Calculated properties

La4N3 (R-3m); r²SCAN+D4; bulk modulus 72 GPa
(1 0 1) Ba2Si5N8 surface (Pmn2_1); r²SCAN+rVV10 (remark: may be polar); surface energy 2.18 J/m²
normal spinel Mg2SnO4; derived from a search for surface states (r²SCAN) (remark: may differ on a face or cut of like energy; a learned potential puts a cut that couldn't be used 0.15 J/m² lower); share of the crystal's semilocal gap that the face keeps 50 %
HoZr2Pb (Cmcm); r²SCAN; bulk modulus 78 GPa
(1 2 1) CaFeO3 surface (Pnma); r²SCAN; adsorption energy of H by r2SCAN -1.747 eV
(2 3 0) MgCdZn2O4 surface (Pmn2_1); r²SCAN; surface energy 1.14 J/m²
Li3Rh2In3 (R3m); r²SCAN (remark: 58% if the elements aren't told apart); share of the equilibrium shape on its main form of face 37 %
Na3SmBr6 (R3); r²SCAN (remark: 4f moments left out); net magnetic moment 0.00 μB per atom